First-principles data

Compound  Space group  Case  Method  Remark  Result
wolframite-type GaTaO4  -  W at the Ta position  hybrid DFT (HSE06)  -  emission FWHM at 300 K for hole capture in charge state 0 0.71 eV
Ba3 N8 O6 P6  P-3  native N interstitial  r2SCAN with HSE06 band edges  further charges may be stable  FWHM at 300 K of the luminescence from electron capture by a centre of charge -2 0.71 eV
γ-Mg2GeO4  -  native O interstitial  r2SCAN with HSE06 band edges  further charges may be stable  FWHM at 300 K of the luminescence from electron capture by a centre of charge +1 0.85 eV
As1 S3 Sc1  Pnma  Ni at the Sc position  r2SCAN+rVV10 with HSE06 band edges  -  FWHM at 300 K of the luminescence from electron capture by a centre of charge +1 0.40 eV
Hf1 O4 Si1  I4_1/amd  N in an interstitial position  hybrid DFT (HSE06)  -  FWHM at 300 K of the luminescence from electron capture by a centre of charge 0 0.90 eV
YAlTeO6  P-31c  N on O's site  r2SCAN with HSE06 band edges  further charges may be stable  emission FWHM at 300 K for hole capture in charge state -1 0.70 eV
Ba1 O2 Sr1  R-3m  native O interstitial  r2SCAN with HSE06 band edges  -  emission FWHM at 300 K for hole capture in charge state -2 0.61 eV
P1 S1 Sc1 Se3  P-1  native Se interstitial  r2SCAN+rVV10 with HSE06 band edges  further charges may be stable  FWHM at 300 K of the luminescence from electron capture by a centre of charge +1 0.37 eV
Cl6 Dy1 Na3  P2_1/c  Dy-on-Na antisite, atomic position 4e: 0.21, 0.09, 0.74  r2SCAN+rVV10 with HSE06 band edges  -  emission FWHM at 300 K for hole capture in charge state +1 0.68 eV
Ag1 Bi1 P2 S6  P-1  P vacancy, lattice site 2i, frac. coords [0.06, 0.39, 0.93]  r2SCAN+rVV10 with HSE06 band edges  further charges may be stable  FWHM at 300 K of the luminescence from electron capture by a centre of charge 0 0.45 eV
chalcopyrite CuAlS2  -  Al-on-S antisite  r2SCAN with HSE06 band edges  -  FWHM at 300 K of the luminescence from electron capture by a centre of charge +1 0.27 eV
Hf1 O8 Ti3  P-1  native O interstitial  r2SCAN with HSE06 band edges  -  FWHM at 300 K of the luminescence from electron capture by a centre of charge -1 0.75 eV
MgAl2O4 spinel  -  Li at the Mg position  hybrid DFT (HSE06)  further charges may be stable  FWHM at 300 K of the luminescence from electron capture by a centre of charge 0 0.85 eV
Ruddlesden-Popper Ba2ZrO4  -  Ba vacancy  r2SCAN with HSE06 band edges  further charges may be stable  FWHM at 300 K of the luminescence from electron capture by a centre of charge -1 0.68 eV
Al1 N1 O1 Zn1  Pmc2_1  Mg at the Al position  r2SCAN with HSE06 band edges  further charges may be stable  FWHM at 300 K of the luminescence from electron capture by a centre of charge 0 0.51 eV
Nb2 O15 P4  P2_1  H in an interstitial position  r2SCAN with HSE06 band edges  -  emission FWHM at 300 K for hole capture in charge state 0 0.61 eV